Simulation summary

compound, space group, method, energy above the ground-state hull [meV atom⁻¹], E_coh per atom [eV/atom], density [g/cm³]
Ag3(PO4)2, P21/c, r2SCAN, 21, 4.30, 4.99